Q: What does RPBE//r2SCAN+rVV10 give for the reaction La-O-H* + SiH(NMe2)3 → La-O-SiH(NMe2)2* + HNMe2 (next cycle's ligand exchange; following O-H* + LaCp3 → O-La(C5H5)2* + CpH and then O-La(C5H5)2* + H2O → O-La(C5H5)(OH)* + CpH and then O-La(C5H5)(OH)* + H2O → O-La(OH)2* + CpH; the grafted La is bonded to two O and two OH of the surface) on hydroxylated α-cristobalite SiO2(101) (single silanols, 4.9 OH/nm²) (slab area 1.63 nm² per cell) (remark: r2SCAN+rVV10 missed its lab check on barriers; a higher saddle may lie on the way; the by-product is still bonded; the reference surface relaxed to a lower form; the starting fragment isn't quite the equation's)?
A: The activation barrier for the reverse reaction, starting from the adsorbed products is 0.56 eV and the overall barrier for reaction and desorption, taken as the largest uphill energy difference from any earlier to any later state is 0.54 eV.